Calculated properties

GaVC₂ (P6₃mc), (112̄0)-oriented surface, 4.9 Å thick by WC (remark: doubtful: it includes the strain energy of another functional's geometry) => specific surface energy 2.14 J m-2
rock-salt InN (Fm-3m), (001) surface, 9.3 Å film by LDA (remark: doubtful: it includes the strain energy of another functional's geometry) => specific surface energy 1.10 J m-2
Cs₂Au₂Br₃Cl₃ (Fmm2), (110)-oriented surface, 8.0 Å thick by PBE => specific surface energy 0.06 J m-2
reidite (ZrSiO4) (I41/a), (001) surface, 8.0 Å film by RPBE (remark: doubtful: it includes the strain energy of another functional's geometry) => specific surface energy 0.76 J m-2
Sc₂TaNbO₈ (Cmmm), (010)-oriented surface, 10.4 Å thick by PBEsol (remark: doubtful: it includes the strain energy of another functional's geometry) => specific surface energy 0.62 J m-2
ordered NbAs₁.₅P₀.₅ (Cm), (010)-oriented surface, 6.7 Å thick by rev-vdW-DF2 (remark: doubtful: it includes the strain energy of another functional's geometry) => specific surface energy 1.84 J m-2
ordered Sc₀.₆In₀.₄N (C2/m), (100)-oriented surface, 18.7 Å thick by PBE => specific surface energy 2.14 J m-2
rutile IrO₂, (100)-oriented surface, 9.1 Å thick by PBE => specific surface energy 1.91 J m-2
TiMoC (P3m1), (112̄0)-oriented surface, 6.0 Å thick by SevenNet-0 (machine-learned potential) => specific surface energy 2.59 J m-2
Y₂Sc₃N₅ (Immm), (010)-oriented surface, 9.3 Å thick by PET-MAD-S 1.6 (machine-learned potential) => specific surface energy 1.20 J m-2
wurtzite GaP (P6₃mc), (112̄0)-oriented surface, 5.7 Å thick by PBE (remark: doubtful: it includes the strain energy of another functional's geometry) => specific surface energy 0.72 J m-2; vs observed: GaP (zinc-blende, F-43m): surface energy = 1.9 J/m² ((110) face)
hcp Rh (P63/mmc), (0001) surface, 4.4 Å film by revPBE => specific surface energy 1.91 J m-2
scheelite-type HfGeO₄, (001)-oriented surface, 5.2 Å thick by PBEsol => specific surface energy 1.11 J m-2
LiCuS (P4₂/mmc), (101)-oriented surface, 12.7 Å thick by PBEsol => specific surface energy 0.31 J m-2
YAuZn₄ (P6/mmm), (112̄0)-oriented surface, 4.4 Å thick by PBEsol (remark: doubtful: it includes the strain energy of another functional's geometry) => specific surface energy 1.58 J m-2
TiIrSi₂ (P2₁/m), (001)-oriented surface, 18.1 Å thick by LDA (remark: doubtful: it includes the strain energy of another functional's geometry) => specific surface energy 2.31 J m-2
TiVCo2Si2 (P21/m), (010) surface, 3.6 Å film by PBE (remark: doubtful: it includes the strain energy of another functional's geometry) => specific surface energy 2.34 J m-2
YFe₂Si₂ (I4/mmm), (100)-oriented surface, 7.8 Å thick by PBEsol (remark: doubtful) => specific surface energy 2.62 J m-2
anti-CdI2-type Ta₂C, (101̄0)-oriented surface, 13.4 Å thick by SevenNet-0 (machine-learned potential) => specific surface energy 3.13 J m-2
Ba₂LaNbO₆ (C2/m), (010)-oriented surface, 9.2 Å thick by PW91 (remark: doubtful: it includes the strain energy of another functional's geometry) => specific surface energy 1.04 J m-2
HfWO₄ (Pmmm), (010)-oriented surface, 17.1 Å thick by PBE (remark: doubtful: it includes the strain energy of another functional's geometry) => specific surface energy 1.07 J m-2
MgHf₂O₅ (Cmcm), (001)-oriented surface, 10.5 Å thick by PW91 (remark: doubtful: it includes the strain energy of another functional's geometry) => specific surface energy 1.80 J m-2
HfN (P6₃/mmc), (101̄0)-oriented surface, 13.6 Å thick by PBE => specific surface energy 2.08 J m-2
SnGeO4 (P-421m), (100) surface, 4.6 Å film by PBE (remark: doubtful: it includes the strain energy of another functional's geometry) => specific surface energy 0.79 J m-2